{"compound": "non-crystalline HfF4", "system": "reaction Hf(HCOO)* + F* + HCOOH(g) → Hf(HCOO)2* + HF(g) at a top Hf atom (originally bonded to 6 F), A = 1.39 nm² per surface cell", "method": "RPBE//r²SCAN+rVV10", "remark": "not checked against measurements; one site of one small amorphous model", "ligand uptake energy (negative = exothermic) [eV]": 0.49}
{"compound": "uncovered monoclinic HfO2 (-111)", "system": "reaction Hf(SCH3)* + CH3SH(g) → Hf(SCH3)2* + H* (on O) at a top Hf atom (originally bonded to 6 O), A = 1.31 nm² per surface cell", "method": "ωB97M-V//r²SCAN+rVV10", "remark": "not checked against measurements", "ligand uptake energy (negative = exothermic) [eV]": -1.48}
{"compound": "5-coordinate surface site on α-AlF3(01-12)", "system": "reaction AlBr2* + F* + SiBr4(g) → AlBr3* + SiFBr3(g) at a top Al atom (originally bonded to 5 F), A = 1.92 nm² per surface cell", "method": "RPBE//r²SCAN+rVV10", "remark": "not checked against measurements; a state may be metastable", "ligand uptake energy (negative = exothermic) [eV]": 0.25}
{"compound": "β-ZrF4(100) with one extra ZrF4 unit", "system": "reaction Zr(acac)* + F* + Hacac(g) → Zr(acac)2* + HF(g) at the added Zr atom (originally bonded to 6 F), A = 1.54 nm² per surface cell", "method": "ωB97M-V//r²SCAN+rVV10", "remark": "not checked against measurements", "ligand uptake energy (negative = exothermic) [eV]": -0.62}
{"compound": "uncovered monoclinic HfO2 (-111)", "system": "reaction Hf(OCH3)* + CH3OH(g) → Hf(OCH3)2* + H* (on O) at a top Hf atom (originally bonded to 6 O), A = 1.31 nm² per surface cell", "method": "rev-vdW-DF2//r²SCAN+rVV10", "remark": "not checked against measurements", "ligand uptake energy (negative = exothermic) [eV]": -1.41}
{"compound": "MgF2(110) surface", "system": "reaction Mg* + F* + HBr(g) → MgBr* + HF(g) at a top Mg atom (originally bonded to 5 F), A = 1.58 nm² per surface cell", "method": "ωB97M-V//r²SCAN+rVV10", "remark": "not checked against measurements; a state may be metastable", "ligand uptake energy (negative = exothermic) [eV]": 0.92}
{"compound": "LaF3(0001) surface", "system": "reaction La(C2H5)2* + F* + Zn(C2H5)2(g) → La(C2H5)3* + ZnF(C2H5)(g) at a top La atom (originally bonded to 9 F), A = 1.33 nm² per surface cell", "method": "rev-vdW-DF2//r²SCAN+rVV10", "remark": "not checked against measurements; a state may be metastable", "ligand uptake energy (negative = exothermic) [eV]": 3.00}
{"compound": "amorphous ZrF4", "system": "reaction Zr(hfac)* + F* + Hhfac(g) → Zr(hfac)2* + HF(g) at a top Zr atom (originally bonded to 6 F), 1.39 nm² cell", "method": "rev-vdW-DF2//r²SCAN+rVV10", "remark": "not checked against measurements; crowded by its periodic images; one site of one small amorphous model", "ligand uptake energy (negative = exothermic) [eV]": -0.18}
{"compound": "CdF2(111) surface", "system": "reaction Cd* + F* + Hhfac(g) → Cd(hfac)* + HF(g) at a top Cd atom (originally bonded to 7 F), A = 1.50 nm² per surface cell", "method": "RPBE//r²SCAN+rVV10", "remark": "not checked against measurements", "ligand uptake energy (negative = exothermic) [eV]": 0.86}
{"compound": "clean (10-10)-oriented slab of wurtzite ZnO", "system": "reaction ZnCl2(CH3CN)* + CH3CN(g) → ZnCl2(CH3CN)2* at a top Zn atom (originally bonded to 3 O), A = 1.34 nm² per surface cell", "method": "ωB97M-V//r²SCAN+rVV10", "remark": "not checked against measurements; a state may be metastable", "ligand uptake energy (negative = exothermic) [eV]": -0.48}
{"compound": "NiCl2(10-14) surface", "system": "reaction Ni* + Cl* + CH4(g) → Ni(CH3)* + HCl(g) at a top Ni atom (originally bonded to 5 Cl), A = 1.44 nm² per surface cell", "method": "RPBE//r²SCAN+rVV10", "remark": "not checked against measurements; another spin state is close in energy; its electronic state is in doubt", "ligand uptake energy (negative = exothermic) [eV]": 2.37}
{"compound": "a-SiO2, 1.4 free OH per square nanometre", "system": "reaction Si* + CF3COOH(g) → Si(CF3COO)* + H* (on O) at a top Si atom (originally bonded to 4 O), A = 1.45 nm² per surface cell", "method": "HSE06-D3(BJ)//r²SCAN+rVV10", "remark": "not checked against measurements; one patch of a glass that a learned potential made; the site is in a strained three-membered ring; the surface is metastable, as it has a lower form", "ligand uptake energy (negative = exothermic) [eV]": -1.66}
{"compound": "fivefold site of ScF3(100)", "system": "reaction Sc(OCH3)* + F* + Si(CH3)3(OCH3)(g) → Sc(OCH3)2* + SiF(CH3)3(g) at a top Sc atom (originally bonded to 5 F), A = 1.62 nm² per surface cell", "method": "ωB97M-V//r²SCAN+rVV10", "remark": "not checked against measurements", "ligand uptake energy (negative = exothermic) [eV]": 0.05}
{"compound": "F-terminated α-Al2O3(0001) (15.3 F/nm²)", "system": "reaction Al* + F* + HNMe2(g) → Al(NMe2)* + HF(g) at a top Al atom (originally bonded to 3 O and 3 F), A = 1.37 nm² per surface cell", "method": "RPBE//r²SCAN+rVV10", "remark": "not checked against measurements", "ligand uptake energy (negative = exothermic) [eV]": 2.78}
{"compound": "MgCl2(10-14) surface", "system": "reaction Mg* + Cl* + iPrOH(g) → Mg(OiPr)* + HCl(g) at a top Mg atom (originally bonded to 5 Cl), A = 1.56 nm² per surface cell", "method": "rev-vdW-DF2//r²SCAN+rVV10", "remark": "not checked against measurements", "ligand uptake energy (negative = exothermic) [eV]": 0.32}
{"compound": "CoCl2(10-14)", "system": "reaction Co* + Cl* + C2H6(g) → Co(C2H5)* + HCl(g) at a top Co atom (originally bonded to 5 Cl), 1.49 nm² cell", "method": "RPBE//r²SCAN+rVV10", "remark": "not checked against measurements; another spin state is close in energy; its electronic state is in doubt", "ligand uptake energy (negative = exothermic) [eV]": 1.76}
{"compound": "ZnF2(110)", "system": "reaction Zn* + PMe3(g) → Zn(PMe3)* at a top Zn atom (originally bonded to 5 F), 1.65 nm² cell", "method": "RPBE//r²SCAN+rVV10", "remark": "not checked against measurements", "ligand uptake energy (negative = exothermic) [eV]": -0.79}
{"compound": "Mo(110) with an adatom", "system": "reaction Mo(HCOO)2* + HCOOH(g) → Mo(HCOO)3* + 0.5 H2(g) at the added Mo atom (originally bonded to 4 Mo), A = 1.75 nm² per surface cell", "method": "RPBE//r²SCAN+rVV10", "remark": "not checked against measurements; a state may be metastable", "ligand uptake energy (negative = exothermic) [eV]": -0.74}
{"compound": "fluorinated (111) surface of cubic bixbyite In2O3, 3.4 F atoms/nm²", "system": "reaction In* + F* + CH3OH(g) → In(OCH3)* + HF(g) at a top In atom (originally bonded to 3 O and 3 F), A = 1.78 nm² per surface cell", "method": "RPBE//r²SCAN+rVV10", "remark": "not checked against measurements", "ligand uptake energy (negative = exothermic) [eV]": 0.26}
{"compound": "fluorinated rutile SnO2(110) (9.3 F/nm²)", "system": "reaction Sn(CH3)* + F* + CH4(g) → Sn(CH3)2* + HF(g) at a top Sn atom (originally bonded to 5 O and 1 F), A = 1.29 nm² per surface cell", "method": "RPBE//r²SCAN+rVV10", "remark": "not checked against measurements; a state may be metastable; sensitive to the slab's thickness", "ligand uptake energy (negative = exothermic) [eV]": 2.09}
{"compound": "Cu(111) with an adatom", "system": "reaction CuCl* + NH3(g) → CuCl(NH3)* at the added Cu atom (originally bonded to 3 Cu), A = 1.37 nm² per surface cell", "method": "RPBE//r²SCAN+rVV10", "remark": "not checked against measurements; a state may be metastable", "ligand uptake energy (negative = exothermic) [eV]": -0.73}
{"compound": "InF3(01-12) surface", "system": "reaction In(HCOO)2* + F* + HCOOH(g) → In(HCOO)3* + HF(g) at a top In atom (originally bonded to 6 F), A = 1.17 nm² per surface cell", "method": "rev-vdW-DF2//r²SCAN+rVV10", "remark": "not checked against measurements; a state may be metastable", "ligand uptake energy (negative = exothermic) [eV]": 0.13}
{"compound": "CuCl2(001)", "system": "reaction Cu* + en(g) → Cu(en)* (en = ethylenediamine) at a top Cu atom (originally bonded to 4 Cl), 1.67 nm² cell", "method": "rev-vdW-DF2//r²SCAN+rVV10", "remark": "not checked against measurements; a lower magnetic state may exist; its electronic state is in doubt", "ligand uptake energy (negative = exothermic) [eV]": -1.44}
{"compound": "LaCl3(10-10) surface", "system": "reaction La(CH3)2* + Cl* + CH4(g) → La(CH3)3* + HCl(g) at a top La atom (originally bonded to 8 Cl), A = 1.96 nm² per surface cell", "method": "rev-vdW-DF2//r²SCAN+rVV10", "remark": "not checked against measurements", "ligand uptake energy (negative = exothermic) [eV]": 3.36}